{"formula": "splitting of the Si–O linkage of SiF₃-OSi(NH₂)₃ (a molecular model of silicon oxynitride) by the HF₂⁻ anion in aqueous media", "case": "microsolvated by 3 extra waters, 1 mol/L etchant, associative route", "xc": "ωB97M-V/SMD//B3LYP-D4", "remark": "this method missed its lab check", "Gibbs energy barrier at 25 °C (largest rise from the reactants or any minimum reached first) [kJ/mol]": 58.2, "log10 of the Eyring rate per bond in s⁻¹ (25 °C, 1 mol/L of etchant)": 2.6}
{"formula": "aqueous cleavage of the Si-H bond of Si(SiH3)(PH2)(OH)-H (a cluster model of silicon with phosphorus) by F⁻", "case": "3 additional explicit H₂O, etchant at 1 mol L⁻¹, alternative pathway (associative) rather than the lowest found", "xc": "LC-ωPBE-D3(BJ)/SMD//B3LYP-D4", "remark": "this method missed its lab check", "Gibbs energy barrier at 25 °C (largest rise from the reactants or any minimum reached first) [kJ/mol]": 95.0}
{"formula": "hydrolytic cleavage by liquid water of the Si–O bond in Si(NH₂)₂(OH)-OSiH₃ (a molecular model of SiO_xN_y)", "case": "neat H₂O, 3 added explicit H₂O, associative route other than the lowest-lying one located", "xc": "DLPNO-CCSD(T)/CBS//B3LYP-D4 plus ωB97M-V/SMD solvation", "remark": "this method missed its lab check", "Gibbs energy barrier at 25 °C (largest rise from the reactants or any minimum reached first) [kJ/mol]": 77.6}
{"formula": "Si(OH)₃-NH₂ + 2 HF reaction in water (Si–N cleavage, silicon nitride cluster model)", "case": "3 extra explicit H2O, [preassociated etchant] = 1 M, associative mechanism", "xc": "PBE0-D3(BJ)/SMD//B3LYP-D4", "remark": "this method missed its lab check; ωB97M-V's Si-N barriers are far below those from measured etch rates", "Gibbs energy barrier at 25 °C (largest rise from the reactants or any minimum reached first) [kJ/mol]": 18.7, "log10 of the Eyring rate per bond in s⁻¹ (25 °C, 1 mol/L of preassociated etchant)": 9.5}
{"formula": "the aqueous cleavage of the Si-O bond of Si(OH)2-O in the ring Si(OH)2O(SiH2O)2 (a cluster model of strained SiO2) by water (helped by H3PO4)", "case": "3 further explicit waters, etchant at 1 mol/L, associative path", "xc": "LC-ωPBE-D3(BJ)/SMD//B3LYP-D4", "remark": "this method missed its lab check", "Gibbs energy barrier at 25 °C (largest rise from the reactants or any minimum reached first) [kJ/mol]": 77.9, "log10 of the Eyring rate per bond in s⁻¹ (25 °C, 1 mol/L of etchant)": -0.9}
{"formula": "breaking of the Si-Si dimer bond of Si(OH)-Si by OH⁻ in aqueous solution (silicon modeled as a nine-atom Si(100) cage, terminated with H)", "case": "3 additional explicit water molecules, 1 M etchant, direct pathway without adduct formation", "xc": "PBE0-D3(BJ)/SMD//B3LYP-D4", "remark": "this method missed its lab check; a lower path may exist", "Gibbs energy barrier at 25 °C (largest rise from the reactants or any minimum reached first) [kJ/mol]": 71.8, "log10 of the Eyring rate per bond in s⁻¹ (25 °C, 1 mol/L of etchant)": 0.2}
{"formula": "wet-chemical Si-Ge bond oxidation in native-oxide-capped SiGe (cluster model Si(OSiH₃)₃-GeH₃) by aqueous HO₂⁻", "case": "1 M etchant, +3 explicit H2O, multi-step oxidation", "xc": "r²SCAN-D4/SMD//B3LYP-D4", "remark": "this method missed its lab check; ωB97M-V's barriers for Ge and SiGe are far above those from measured etch rates", "Gibbs energy barrier at 25 °C (largest rise from the reactants or any minimum reached first) [kJ/mol]": 31.4, "log10 of the Eyring rate per bond in s⁻¹ (25 °C, 1 mol/L of etchant)": 7.3}
{"formula": "the aqueous cleavage of the Si-Sn bond of SiH3-SnH3 (a cluster model of SiGeSn) by OH⁻", "case": "3 further explicit waters, etchant at 1 mol/L, associative path", "xc": "LC-ωPBE-D3(BJ)/SMD//B3LYP-D4", "remark": "this method missed its lab check", "Gibbs energy barrier at 25 °C (largest rise from the reactants or any minimum reached first) [kJ/mol]": 58.7, "log10 of the Eyring rate per bond in s⁻¹ (25 °C, 1 mol/L of etchant)": 2.5}
{"formula": "the aqueous cleavage of the Si-O bond of Si(OSiH3)2(OH)-OH (a cluster model of SiO2) by HF with H3O⁺", "case": "3 further explicit waters, etchant at 1 mol/L, its parts already together, associative path", "xc": "PBE0-D3(BJ)/SMD//B3LYP-D4", "remark": "this method missed its lab check", "Gibbs energy barrier at 25 °C (largest rise from the reactants or any minimum reached first) [kJ/mol]": 73.2, "log10 of the Eyring rate per bond in s⁻¹ (25 °C, 1 mol/L of preassociated etchant)": 0.0}
{"formula": "Si-Si scission by H2O(l) (Si model cluster: SiH₂(OH)-Si(OH)₃)", "case": "neat H₂O, 3 added explicit H₂O, associative route other than the lowest-lying one located", "xc": "PBE0-D3(BJ)/SMD//B3LYP-D4", "remark": "this method missed its lab check", "Gibbs energy barrier at 25 °C (largest rise from the reactants or any minimum reached first) [kJ/mol]": 121.1}
{"formula": "splitting of the SiH(OH)-Si bond by OH⁻ at a (100)-type edge atom of a water-solvated ten-atom silicon cage with dangling bonds saturated by hydrogen", "case": "microsolvated by 3 extra waters, 1 mol/L etchant, associative route", "xc": "r²SCAN-D4/SMD//B3LYP-D4", "remark": "this method missed its lab check", "Gibbs energy barrier at 25 °C (largest rise from the reactants or any minimum reached first) [kJ/mol]": 60.0, "log10 of the Eyring rate per bond in s⁻¹ (25 °C, 1 mol/L of etchant)": 2.3}
{"formula": "aqueous SiH(GeH₃)F-GeH₃ + F⁻ reaction (Si–Ge cleavage, SiGe cluster model)", "case": "microsolvated by 3 extra waters, 1 mol/L etchant, associative route", "xc": "ωB97M-V/SMD//B3LYP-D4", "remark": "this method missed its lab check; ωB97M-V's barriers for Ge and SiGe are far above those from measured etch rates", "Gibbs energy barrier at 25 °C (largest rise from the reactants or any minimum reached first) [kJ/mol]": 36.7, "log10 of the Eyring rate per bond in s⁻¹ (25 °C, 1 mol/L of etchant)": 6.4, "log10 of the second-order Eyring rate constant per bond in L mol⁻¹ s⁻¹ (25 °C, dilute limit)": 6.4}
{"formula": "reaction of HF with GeH(OH)₂–SiH₃ (model compound for SiGe) that cleaves the Ge–Si linkage in aqueous solution", "case": "3 additional explicit H₂O, etchant at 1 mol L⁻¹, alternative pathway (associative) rather than the lowest found", "xc": "ωB97M-V/C-PCM//B3LYP-D4", "remark": "this method missed its lab check; ωB97M-V's barriers for Ge and SiGe are far above those from measured etch rates", "Gibbs energy barrier at 25 °C (largest rise from the reactants or any minimum reached first) [kJ/mol]": 173.5}
{"formula": "the aqueous cleavage of the Si-Cl bond of SiCl3-Cl by HF2⁻", "case": "3 further explicit waters, etchant at 1 mol/L, associative path", "xc": "r²SCAN-D4/SMD//B3LYP-D4", "remark": "this method missed its lab check", "Gibbs energy barrier at 25 °C (largest rise from the reactants or any minimum reached first) [kJ/mol]": 45.3, "log10 of the Eyring rate per bond in s⁻¹ (25 °C, 1 mol/L of etchant)": 4.9}
{"formula": "splitting of the Si–N linkage of Si(OSiH₃)(NH₂)₂-NHSiH₃ (a molecular model of silicon oxynitride) by the HF₂⁻ anion in aqueous media", "case": "microsolvated by 3 extra waters, 1 mol/L etchant, associative route", "xc": "PBE0-D3(BJ)/SMD//B3LYP-D4", "remark": "this method missed its lab check; probably overstates the barrier, as another protonated group would leave first; ωB97M-V's Si-N barriers are far below those from measured etch rates", "Gibbs energy barrier at 25 °C (largest rise from the reactants or any minimum reached first) [kJ/mol]": 78.0, "log10 of the Eyring rate per bond in s⁻¹ (25 °C, 1 mol/L of etchant)": -0.9}
{"formula": "the aqueous cleavage of the In-O bond of In(OH)2(H2O)-OSn(OH)3 (a cluster model of an oxide of In, Ga, Zn or Sn, such as IGZO or ITO) by oxalic acid", "case": "3 further explicit waters, etchant at 1 mol/L, a path on which the metal first binds the new group", "xc": "LC-ωPBE-D3(BJ)/SMD//B3LYP-D4", "remark": "this method missed its lab check; the metal has fewer neighbors than in many solids, so may react far more easily than its film; the metal may hold too few waters; ωB97M-V's barriers on metals are below measured ones; forms with a further bridge, which can be much lower, were left out", "Gibbs energy barrier at 25 °C (largest rise from the reactants or any minimum reached first) [kJ/mol]": 50.4, "log10 of the Eyring rate per bond in s⁻¹ (25 °C, 1 mol/L of etchant)": 4.0}
{"formula": "aqueous-phase hydrolysis of the Ge-Si linkage by water in the GeH(GeH₃)₂-SiH₃ cluster representing SiGe", "case": "adduct-free direct route in pure H₂O, 3 explicit waters in addition to the reactants", "xc": "ωB97M-V/SMD//B3LYP-D4", "remark": "this method missed its lab check; ωB97M-V's barriers for Ge and SiGe are far above those from measured etch rates", "Gibbs energy barrier at 25 °C (largest rise from the reactants or any minimum reached first) [kJ/mol]": 201.9, "log10 of the Eyring rate per bond in s⁻¹ (25 °C, in pure water)": -22.6}
{"formula": "aqueous cleavage of the Si-O bond of SiF2-O in the ring SiF2O(SiH2O)2 (a cluster model of strained SiO2) by water (helped by H3PO4)", "case": "microsolvated by 3 extra waters, 1 mol/L etchant, associative route", "xc": "r²SCAN-D4/SMD//B3LYP-D4", "remark": "this method missed its lab check", "Gibbs energy barrier at 25 °C (largest rise from the reactants or any minimum reached first) [kJ/mol]": 47.1, "log10 of the Eyring rate per bond in s⁻¹ (25 °C, 1 mol/L of etchant)": 4.5}
{"formula": "the aqueous cleavage of the Si-O bond of Si(OSiH3)(OH)2-OSiH3 (a cluster model of SiO2) by H2F3⁻", "case": "3 further explicit waters, etchant at 1 mol/L, associative path", "xc": "PBE0-D3(BJ)/SMD//B3LYP-D4", "remark": "this method missed its lab check", "Gibbs energy barrier at 25 °C (largest rise from the reactants or any minimum reached first) [kJ/mol]": 57.6, "log10 of the Eyring rate per bond in s⁻¹ (25 °C, 1 mol/L of etchant)": 2.7}
{"formula": "hydrolysis of the B–F bond in [B(OH)F₂–F]⁻ by H2O in aqueous solution", "case": "3 further explicit waters, in pure water, dissociative path", "xc": "ωB97M-V/C-PCM//B3LYP-D4", "remark": "this method missed its lab check; rough, as its top isn't a saddle", "Gibbs energy barrier at 25 °C (largest rise from the reactants or any minimum reached first) [kJ/mol]": 95.3, "log10 of the Eyring rate per bond in s⁻¹ (25 °C, in pure water)": -3.9}
{"formula": "Si–O bond scission by the F⁻ ion in water for the SiH₂(OH)–OSiH₃ cluster model of hydrogen silsesquioxane (HSQ)", "case": "microsolvated by 3 extra waters, 1 mol/L etchant, associative route", "xc": "r²SCAN-D4/SMD//B3LYP-D4", "remark": "this method missed its lab check; rough, as its top isn't a saddle", "Gibbs energy barrier at 25 °C (largest rise from the reactants or any minimum reached first) [kJ/mol]": 49.6, "log10 of the Eyring rate per bond in s⁻¹ (25 °C, 1 mol/L of etchant)": 4.1}
{"formula": "rupture of the Ge–H bond of the Ge model cluster GeH(GeH₃)₂–H by HF(aq)", "case": "3 additional explicit water molecules, 1 M etchant, direct pathway without adduct formation", "xc": "LC-ωPBE-D3(BJ)/SMD//B3LYP-D4", "remark": "this method missed its lab check; ωB97M-V's barriers for Ge and SiGe are far above those from measured etch rates", "Gibbs energy barrier at 25 °C (largest rise from the reactants or any minimum reached first) [kJ/mol]": 147.9, "log10 of the Eyring rate per bond in s⁻¹ (25 °C, 1 mol/L of etchant)": -13.1}
{"formula": "aqueous cleavage of the Si-H bond of SiH(SiH3)2-H (a cluster model of silicon) by water (helped by F⁻)", "case": "microsolvated by 3 extra waters, 1 mol/L etchant, associative route", "xc": "r²SCAN-D4/SMD//B3LYP-D4", "remark": "this method missed its lab check", "Gibbs energy barrier at 25 °C (largest rise from the reactants or any minimum reached first) [kJ/mol]": 95.1, "log10 of the Eyring rate per bond in s⁻¹ (25 °C, 1 mol/L of etchant)": -3.9}
{"formula": "aqueous cleavage of the Si-C bond of Si(OH)3-CH2SiH3 (a cluster model of SiC or SiCO) by water (helped by ethylenediamine)", "case": "microsolvated by 3 extra waters, 1 mol/L etchant, associative route", "xc": "ωB97M-V/C-PCM//B3LYP-D4", "remark": "this method missed its lab check", "Gibbs energy barrier at 25 °C (largest rise from the reactants or any minimum reached first) [kJ/mol]": 114.8, "log10 of the Eyring rate per bond in s⁻¹ (25 °C, 1 mol/L of etchant)": -7.3}
{"formula": "the aqueous cleavage of the Si-N bond of Si(NH2)2F-NHSiH3 (a cluster model of silicon nitride) by OH⁻", "case": "no further explicit waters, etchant at 1 mol/L, associative path", "xc": "r²SCAN-D4/SMD//B3LYP-D4", "remark": "this method missed its lab check; with so few waters the separated reactants lie too high, so the etchant seems too reactive; ωB97M-V's Si-N barriers are far below those from measured etch rates", "Gibbs energy barrier at 25 °C (largest rise from the reactants or any minimum reached first) [kJ/mol]": 65.1, "log10 of the Eyring rate per bond in s⁻¹ (25 °C, 1 mol/L of etchant)": 1.4}
{"formula": "Ge-Si oxidation reaction of Ge(GeH₃)₂(OH)-SiH₃ (a molecular model of SiGe) with aqueous peroxyacetic acid", "case": "1 M etchant, +3 explicit H2O, multi-step oxidation", "xc": "ωB97M-V/SMD//B3LYP-D4", "remark": "this method missed its lab check; the vibrations don't confirm a saddle; ωB97M-V's barriers for Ge and SiGe are far above those from measured etch rates", "Gibbs energy barrier at 25 °C (largest rise from the reactants or any minimum reached first) [kJ/mol]": 72.3, "log10 of the Eyring rate per bond in s⁻¹ (25 °C, 1 mol/L of etchant)": 0.1, "log10 of the second-order Eyring rate constant per bond in L mol⁻¹ s⁻¹ (25 °C, dilute limit)": 0.1}
{"formula": "reaction of PO(OH)₂-OSi(OH)₃ (phosphosilicate glass model cluster) with H₃PO₄ in water to break the P–O bond", "case": "3 additional explicit water molecules, 1 M etchant, direct pathway without adduct formation", "xc": "PBE0-D3(BJ)/SMD//B3LYP-D4", "remark": "this method missed its lab check", "Gibbs energy barrier at 25 °C (largest rise from the reactants or any minimum reached first) [kJ/mol]": 154.4, "log10 of the Eyring rate per bond in s⁻¹ (25 °C, 1 mol/L of etchant)": -14.3}
{"formula": "Si–C bond cleavage by aqueous OH⁻ in the low-k organosilicate cluster model SiF₃-CH₃", "case": "no further explicit waters, etchant at 1 mol/L, associative path", "xc": "DLPNO-CCSD(T)/CBS//B3LYP-D4 plus ωB97M-V/SMD solvation", "remark": "this method missed its lab check; with so few waters the separated reactants lie too high, so the etchant seems too reactive", "Gibbs energy barrier at 25 °C (largest rise from the reactants or any minimum reached first) [kJ/mol]": 153.4, "log10 of the Eyring rate per bond in s⁻¹ (25 °C, 1 mol/L of etchant)": -14.1}
{"formula": "reaction of HF with Ga(OH)₂(H₂O)–PH₂ (model compound for GaP) that cleaves the Ga–P linkage in aqueous solution", "case": "1 further explicit water, etchant at 1 mol/L, a path on which the metal first binds the new group", "xc": "r²SCAN-D4/SMD//B3LYP-D4", "remark": "this method missed its lab check; the metal has fewer neighbors than in many solids, so may react far more easily than its film; the metal may hold too few waters; ωB97M-V's barriers on metals are below measured ones", "Gibbs energy barrier at 25 °C (largest rise from the reactants or any minimum reached first) [kJ/mol]": 53.9, "log10 of the Eyring rate per bond in s⁻¹ (25 °C, 1 mol/L of etchant)": 3.3}
{"formula": "the aqueous cleavage of the B-O bond of B(OH)2-OSi(OH)3 (a cluster model of borosilicate glass) by HF with HCl", "case": "3 further explicit waters, etchant at 1 mol/L, its parts already together, an alternative to the lowest path found, associative path", "xc": "PBE0-D3(BJ)/SMD//B3LYP-D4", "remark": "this method missed its lab check", "Gibbs energy barrier at 25 °C (largest rise from the reactants or any minimum reached first) [kJ/mol]": 42.7}
{"formula": "the aqueous cleavage of the Si-C bond of Si(OH)2F-CH2SiH3 (a cluster model of SiC or SiCO) by F⁻", "case": "3 further explicit waters, etchant at 1 mol/L, associative path", "xc": "ωB97M-V/C-PCM//B3LYP-D4", "remark": "this method missed its lab check", "Gibbs energy barrier at 25 °C (largest rise from the reactants or any minimum reached first) [kJ/mol]": 132.7, "log10 of the Eyring rate per bond in s⁻¹ (25 °C, 1 mol/L of etchant)": -10.4}
{"formula": "the aqueous oxidation of the Si-Si bond of Si(OH)3-SiH3 (a cluster model of silicon) by peracetic acid with HF", "case": "3 further explicit waters, etchant at 1 mol/L, its parts already together, multistep oxidation", "xc": "LC-ωPBE-D3(BJ)/SMD//B3LYP-D4", "remark": "this method missed its lab check", "Gibbs energy barrier at 25 °C (largest rise from the reactants or any minimum reached first) [kJ/mol]": 93.3, "log10 of the Eyring rate per bond in s⁻¹ (25 °C, 1 mol/L of preassociated etchant)": -3.5}